When an O atom (bonded to 4 In; 3.41 Å from the defect) at interstitial H (charge -1; as H on metal; nearest metals In at 1.9 Å, In at 2.0 Å, Ga at 3.0 Å, In at 3.1 Å and In at 3.4 Å) in amorphous indium-gallium oxide (3:1 In:Ga) is calculated with HSE06 on r2SCAN geometries (remark: such values missed their lab check; a learned potential made the glass; usually not the lowest form at this charge; includes a lasting rearrangement of the glass), the ¹⁷O quadrupolar coupling constant C_Q is 2.37 MHz.
When an O atom (bonded to 2 In, 1 Ga and 1 Zn; 3.24 Å from the defect) at an O vacancy (charge +2; the missing O was bonded to 3 In and 1 Ga; nearest metals Ga at 2.1 Å, In at 2.5 Å, In at 2.5 Å, In at 2.6 Å and Zn at 2.8 Å) in In-Ga-Zn oxide (amorphous, 4:1:1 metal atomic ratio) is calculated with LAK on r2SCAN geometries (remark: such values missed their lab check; a learned potential made the glass; the sign means little, as η is near 1), the ¹⁷O quadrupolar coupling constant C_Q is -2.30 MHz.
When an O atom (bonded to 1 Ga and 3 Zn; 3.75 Å from the defect) at interstitial H (charge -1; as a hydroxyl; nearest metals Ga at 2.4 Å, Zn at 2.5 Å, In at 3.1 Å, Ga at 3.4 Å and Zn at 3.6 Å) in amorphous InGaZnO4 of low density (5.53 g/cm³) is calculated with HSE06 on r2SCAN geometries (remark: such values missed their lab check; a learned potential made the glass; metals trap two of the electrons, and in HSE06 such forms are almost never as stable as charge +1; includes a lasting rearrangement of the glass), the ¹⁷O quadrupolar coupling constant C_Q is -2.37 MHz.
We ran HSE06 on r2SCAN geometries on an O atom (bonded to 1 In and 3 Zn at 1.92 to 2.12 Å) in In-Ga-Zn oxide (amorphous, 1:3:6 metal atomic ratio) (quenched sample no. 3, free of defects) (remark: such values missed their lab check; a learned potential made the glass) and found that its ¹⁷O quadrupolar coupling constant C_Q is 3.11 MHz.
When an O atom (bonded to 2 In and 1 Zn; 3.87 Å from the defect) at an O vacancy (charge 0; the missing O was bonded to 3 In; nearest metals In at 1.7 Å, In at 1.8 Å, In at 2.8 Å, In at 3.3 Å and In at 3.7 Å) in amorphous indium-zinc oxide (2:1 In:Zn) is calculated with LAK on r2SCAN geometries (remark: such values missed their lab check; a learned potential made the glass), the ¹⁷O quadrupolar coupling constant C_Q is 4.54 MHz.
When an O atom (bonded to 1 In and 3 Zn; 3.18 Å from the defect) at an O vacancy (charge 0; the missing O was bonded to 3 In; nearest metals In at 1.7 Å, In at 2.0 Å, In at 2.6 Å, Zn at 3.3 Å and In at 3.6 Å) in amorphous In-Ga-Zn oxide (In:Ga:Zn = 3:1:1) is calculated with HSE06 on r2SCAN geometries (remark: such values missed their lab check; a learned potential made the glass), the ¹⁷O quadrupolar coupling constant C_Q is -3.58 MHz.
When an O atom (bonded to 1 Ga and 2 Zn at 1.81 to 2.00 Å) in In-Ga-Zn oxide (amorphous, 1:1:2 metal atomic ratio) (quenched sample no. 3, free of defects) is calculated with r²SCAN (remark: such values missed their lab check; a learned potential made the glass), the ¹⁷O quadrupolar coupling constant C_Q is 4.16 MHz and the EFG asymmetry parameter η is 0.86.
When an O atom (bonded to 1 In and 3 Zn; 3.54 Å from the defect) at an O vacancy (charge 0; the missing O was bonded to 2 In and 2 Zn; nearest metals Zn at 1.6 Å, In at 2.0 Å, Zn at 2.2 Å, In at 2.6 Å and Zn at 2.7 Å) in amorphous In-Zn oxide (In:Zn = 1:3) is calculated with LAK on r2SCAN geometries (remark: such values missed their lab check; a learned potential made the glass; it may ionize in a larger cell), the ¹⁷O quadrupolar coupling constant C_Q is -2.17 MHz.
When an O atom (bonded to 1 In and 3 Zn at 1.94 to 2.12 Å) (the highest in coupling of 3 such) in amorphous indium-zinc oxide (1:2 In:Zn) (quenched sample no. 1, free of defects) is calculated with r²SCAN (remark: such values missed their lab check; a learned potential made the glass), the ¹⁷O quadrupolar coupling constant C_Q is 1.72 MHz and the EFG asymmetry parameter η is 0.20.
We ran r2SCAN with semicore states on an O atom (bonded to 1 In, 1 Ga and 2 Zn at 1.85 to 2.38 Å) in In-Ga-Zn oxide (amorphous, 2:1:3 metal atomic ratio) (quenched sample no. 2, free of defects) (remark: such values missed their lab check; a learned potential made the glass; the sign means little, as η is near 1) and found that its ¹⁷O quadrupolar coupling constant C_Q is 3.33 MHz.
When an O atom (bonded to 3 Ga; 3.28 Å from the defect) at interstitial H (charge -1; as a hydroxyl; nearest metals Ga at 2.5 Å, In at 2.5 Å, Ga at 2.5 Å, Ga at 2.8 Å and In at 2.9 Å) in amorphous In-Ga oxide (In:Ga = 1:5) is calculated with r²SCAN (remark: such values missed their lab check; a learned potential made the glass; metals trap two of the electrons, and in HSE06 such forms are almost never as stable as charge +1), the ¹⁷O quadrupolar coupling constant C_Q is 4.91 MHz and the EFG asymmetry parameter η is 0.54.
When an O atom (neighbours Zn at 2.01 Å (which has 5 O), In at 2.12 Å (5 O), In at 2.19 Å (6 O), In at 2.24 Å (6 O); 2.55 Å from the defect) at an O vacancy holding one H (charge +1; as H on metal; the missing O was bonded to 4 In; nearest metals In at 2.0 Å, In at 2.3 Å, In at 2.6 Å, In at 2.7 Å and Ga at 3.4 Å) in amorphous In-Ga-Zn oxide (In:Ga:Zn = 10:1:1) is calculated with r²SCAN (remark: such values missed their lab check; a learned potential made the glass), the ¹⁷O quadrupolar coupling constant C_Q is -1.37 MHz and the EFG asymmetry parameter η is 0.44.
When an O atom (neighbours Zn at 1.92 Å (which has 5 O), In at 2.04 Å (6 O), In at 2.09 Å (6 O); 3.72 Å from the defect) at interstitial H (charge -1; as H on metal; nearest metals Zn at 1.7 Å, Zn at 1.8 Å, In at 2.6 Å, In at 2.9 Å and Ga at 3.0 Å) in In-Ga-Zn oxide (amorphous, 5:1:6 metal atomic ratio) is calculated with HSE06 on r2SCAN geometries (remark: such values missed their lab check; a learned potential made the glass; usually not the lowest form at this charge), the ¹⁷O quadrupolar coupling constant C_Q is 4.52 MHz and the EFG asymmetry parameter η is 0.48.
We ran HSE06 on r2SCAN geometries on an O atom (bonded to 3 Ga; 2.88 Å from the defect) at interstitial H (charge -1; as a hydroxyl; nearest metals Ga at 2.4 Å, Ga at 2.4 Å, Ga at 2.5 Å, Ga at 2.8 Å and Ga at 3.2 Å) in amorphous form of Ga2O3 (remark: such values missed their lab check; a learned potential made the glass; metals trap two of the electrons, and in HSE06 such forms are almost never as stable as charge +1; includes a lasting rearrangement of the glass) and found that its ¹⁷O quadrupolar coupling constant C_Q is 6.76 MHz.
We ran r²SCAN on an O atom (bonded to 3 Ga at 1.84 to 1.98 Å) in In-Ga-Zn oxide (amorphous, 2:2:1 metal atomic ratio) (quenched sample no. 7, free of defects) (remark: such values missed their lab check; a learned potential made the glass) and found that its ¹⁷O quadrupolar coupling constant C_Q is 4.74 MHz and its EFG asymmetry parameter η is 0.65.
We ran LAK on r2SCAN geometries on an O atom (bonded to 3 In and 1 Ga at 1.87 to 2.61 Å) in amorphous In-Ga oxide (In:Ga = 1:1) (defect-free, quenched sample 3) (remark: such values missed their lab check; a learned potential made the glass) and found that its ¹⁷O quadrupolar coupling constant C_Q is 3.36 MHz.